Calculated properties

BaMgPt6O8 (Pm-3) was studied in GGA-PBE (remark: doubtful), where its near-Fermi-level density of states (DOS, window half-width ≈ 0.4 eV) equals 0.247 states/eV per atom. Within GGA-PBE, WCo2 (P-3m1) (using the WMo2 cell parameters) is found to have a near-Fermi-level density of states (DOS, window half-width ≈ 0.2 eV) of 1.559 states/eV per atom, a spin polarization around the Fermi energy of -60.56 % and a maximum atom-resolved spin moment of 1.534 Bohr magnetons. Within HSE06@PBE, Li2TaNbO6 (R-3) is found to have a calculated energy band gap of 4.82 eV. Within HSE, La2ScLuO6 (Pm) is found to have a calculated minimum vertical band gap of 5.281 eV. wurtzite aluminum nitride (P63mc) (+2.4% (0001) biaxial strain) was studied in HSE06@PBE, where its calculated energy band gap equals 5.02 eV. As measured, unstrained AlN (wurtzite, P63mc) has a band gap of 6.2 eV (300 K, direct). Cd3Be3SSe5 (P3m1) was studied in GGA-PBE, where its reciprocal of the direction-averaged inverse hole effective mass equals 0.416 m_0, its polycrystalline shear modulus in the Voigt-Reuss-Hill approximation equals 22.79 GPa, its E_VRH equals 60.13 GPa, its elastic tensor component C11 equals 79.21 GPa and its elastic tensor component C12 equals 37.03 GPa. Within rev-vdW-DF2, 1T-titanium diselenide (under 1.5 GPa pressure) is found to have a near-Fermi-level density of states (DOS, window half-width ≈ 0.2 eV) of 0.337 states/eV per atom and an avg. Fermi velocity v_F of 4.012 10⁵ m/s. A sheet of Ga2SeS (in-plane strain: +0.5%, biaxial) was studied in HSE06@PBE (remark: doubtful), where its electron affinity equals 3.47 eV. InScN2 (P3m1) was studied in LDA, where its CBM effective mass equals 0.22 m_0. Within PET-MAD-S 1.6 (machine-learned potential), In4Sb3As (P-43m) is found to have a formation energy from the elements of -0.26 eV/atom. BaSc2Si2O8 (P-3c1) was studied in rigid-ion Morse (force field) (remark: doubtful: it relaxed to a cell whose proportions differ from the given one's by over 8%), where its elastic tensor component C44 equals 20.95 GPa, its isotropic Poisson ratio (VRH) equals 0.328, its polycrystalline longitudinal sound velocity equals 5.477 km s⁻¹, its transverse wave speed c_T in a polycrystalline solid equals 2.769 km s⁻¹ and its θ_D from the mean sound velocity equals 359.6 K. Within HSE06@PBE, a sheet of gallium(II) sulfide is found to have a calculated energy band gap of 3.52 eV. Within GGA-PBEsol, Pb2SnHf3O9 (P4/mmm) is found to have an atomic volume of 13.9 Å3/atom. Within GGA-PBEsol, Fe2Co3Pt3 (P-4m2) is found to have a near-Fermi-level density of states (DOS, window half-width ≈ 0.2 eV) of 0.841 states/eV per atom, a spin polarization around the Fermi energy of -52.51 % and a maximum atom-resolved spin moment of 3.028 Bohr magnetons. Within LDA, RuNiGa2 (P4/mmm) ([100], [001] shear strain component = +3%) is found to have a Fermi-level density of states of 0.350 states/eV per atom, an avg. Fermi velocity v_F of 5.460 10⁵ m/s, a ΔE vs. the undeformed cell of 3.264 meV/atom and a σ_shear of 2.791 GPa. Within EAM (force field), NiCu3 (Fm-3m) is found to have an atomic volume of 12.4 Å3/atom. Within PET-OMat-S (machine-learned potential), BaPbZr2O6 (P4/mmm) (uniaxial strain ∥ [110]: +3%) is found to have a ΔE vs. the undeformed cell of 8.334 meV/atom and an applied uniaxial stress (σ > 0 for tension) of 5.956 GPa. CoNi2Si6 (Immm) (uniaxial strain ∥ [010]: -1%) was studied in GGA-PBEsol, where its atomic volume equals 12.7 Å3/atom. Within r²SCAN, a sheet of Sn2ZrPtS4Se4 (in-plane uniaxial ε = +3%, ⊥ shortest lattice translation) is found to have an electron affinity of 5.48 eV. Within LDA, a sheet of WO2 is found to have an average in-plane Young's modulus of the sheet of 253.3 N/m. Zn2SSe (P-4m2) was studied in HSE06@PBE, where its calculated energy band gap equals 2.74 eV. Within r²SCAN, MnNi7O12 (Im-3) is found to have a calculated E_CBM − E_VBM over the mesh k-points only (may exceed the true E_g, taken as 0 if below 0.1 eV) of 0.00 eV. Within SevenNet-0 (machine-learned potential), GeSnO4 (P21) is found to have a formation energy from the elements of -1.49 eV/atom. SrCaO2 (R-3m) (uniaxial strain ∥ [0001]: -2.4%) was studied in GGA-PBEsol, where its CBM effective mass equals 0.54 m_0.